Q: What does PBEsol give for NbMoPt4Si6 (Pm)?
A: The energy of formation is -0.72 eV per atom.

In experiments on CoSi (FeSi type, P213), the formation enthalpy is -24 kcal/mol, or -0.52 eV/atom.
Task: estimate the PBEsol result for CoSi (P63/mmc).
Answer: energy of formation 0.05 eV per atom

Task: estimate the PBEsol result for Co1 Fe2 Mn1 (P4/mmm) (remark: doubtful).
Answer: energy of formation 0.02 eV per atom

Task: estimate the optB88-vdW result for Mo2 Si4 Ti1 Zr1 (Pmm2).
Answer: energy of formation -0.23 eV per atom

Q: What does PBEsol give for Al1 B3 N2 P2 (P3m1)?
A: The energy of formation is -0.57 eV per atom.

Task: estimate the PET-MAD-S 1.6 (machine-learned potential) result for Cu3 Zn2 (R-3m).
Answer: energy of formation -0.02 eV per atom

Task: estimate the PBE result for Ge1 O4 Sn1 Zn1 (Pmma).
Answer: energy of formation -1.29 eV per atom

Task: estimate the PET-MAD-S 1.6 (machine-learned potential) result for In7P6As (Cm).
Answer: energy of formation -0.37 eV per atom

Task: estimate the PBE+D3 result for Al3 Lu1 O6 (R3) (remark: doubtful: it includes the strain energy of another functional's geometry).
Answer: energy of formation -3.12 eV per atom

Task: estimate the LDA result for ordered Sn1.5Ge0.5C (P63mc) (remark: doubtful: it includes the strain energy of another functional's geometry).
Answer: energy of formation 0.76 eV per atom

Q: What does SevenNet-l3i5 (machine-learned potential) give for Co1 Fe6 Pt1 (P4/mmm)?
A: The energy of formation is -0.17 eV per atom.

Task: estimate the r2SCAN result for Ce1 La1 Ta2 Te2 (P4mm) (remark: doubtful: it includes the strain energy of another functional's geometry).
Answer: energy of formation -0.39 eV per atom

Task: estimate the r2SCAN result for B1 In1 P2 (R3m).
Answer: energy of formation 0.07 eV per atom

Task: estimate the PBE result for Nb1 O8 V3 (Cm) (remark: doubtful: it includes the strain energy of another functional's geometry).
Answer: energy of formation -2.45 eV per atom

Q: What does PBE+D3(BJ) give for Mo1 S2 Se2 Ti1 (P3m1)?
A: The energy of formation is -0.97 eV per atom.

Q: What does LDA give for Co6 Ir1 Ni1 (P-6m2) (remark: doubtful: it includes the strain energy of another functional's geometry)?
A: The energy of formation is 0.04 eV per atom.

Task: estimate the PBE result for Al2 Cu3 Ni3 (R-3m).
Answer: energy of formation -0.29 eV per atom

Task: estimate the PBE result for CrNbVN3 (P-62c).
Answer: energy of formation -0.89 eV per atom

Task: estimate the PBEsol result for Al2 C3 N3 Ti8 (P3m1) (remark: doubtful: it includes the strain energy of another functional's geometry).
Answer: energy of formation -1.35 eV per atom

Task: estimate the PBEsol result for Hf1 Pd1 Si2 (Pmc21).
Answer: energy of formation -0.53 eV per atom

Q: What does PBE+D3(BJ) give for Al1 As4 Ga1 In2 (P3m1) (remark: doubtful: it includes the strain energy of another functional's geometry)?
A: The energy of formation is -0.23 eV per atom.

Q: What does revTPSS give for TaNbC2 (P-6) (remark: doubtful: it includes the strain energy of another functional's geometry)?
A: The energy of formation is -0.20 eV per atom.

Task: estimate the PET-OMAD-S (machine-learned potential) result for Al1 Ga2 N4 Sc1 (P3m1).
Answer: energy of formation -1.07 eV per atom

Q: What does r2SCAN give for ordered Sn0.5Ge0.5O2 (R-3m)?
A: The energy of formation is -1.50 eV per atom.